Formula; Symmetry; Case; Method; Valence band maximum below the vacuum level [eV]
Zn3CdSe2Te2; P3m1; (11-20) surface, thickness t = 10.5 Å; rMS-RPBEl; 5.23
AgBaSbSe3; P21/m; (010) surface, thickness t = 6.3 Å; DFT-r2SCAN; 4.61
K2CaBr4; C2/m; (100) surface, 6.1 Å film; DFT-PBEsol; 5.98
InCdPSe; -; slab cut parallel to the (11-20) plane, film thickness ~8 Å, plane indexed on the ordered lattice, As replacing the outermost P atoms; DFT-r2SCAN; 5.56
lead sesquioxide; R-3; (11-20) surface, thickness t = 11.5 Å; DFT (LDA); 6.27
ordered PbS0.5Te0.5; C2/m; (001) surface, thickness t = 14.3 Å; DFT-HSE06; 4.31
Ca2SrTe3; Immm; (001) surface, thickness t = 20.4 Å; DFT-PBEsol; 4.39
CdZnS2; Pna21; (110) surface, 10.3 Å film; WC; 5.79
scheelite-type ScVO4; I41/a; (101) surface, 4.4 Å film; HISS; 9.05
zirconium tetrafluoride; Ccce; 2D sheet, 2 ML; HSE06+D3; 11.53
NaAuSe2; P21/c; (100) surface, 13.6 Å film; vdW-DF-cx; 5.25
CdSbI; P21/m; 2D sheet, 1-layer slab; TASK; 5.39